With optB88-vdW//rev-vdW-DF2, we obtain for CHNH2(ads) → CNH2(ads) + H(ads) on Al-terminated θ-phase CuAl2(001) (remark: the same calculation in rev-vdW-DF2 missed its lab check) an E_a from the adsorbed reactant of 1.69 eV.
Calculations on the NiO(a) → Ni(a) + O(a) dissociation step on the Ni(111) facet with rev-vdW-DF2 (remark: this method missed its lab check; the saddle has no imaginary mode on a rigid slab) yield an E_a from the adsorbed reactant of 0.10 eV.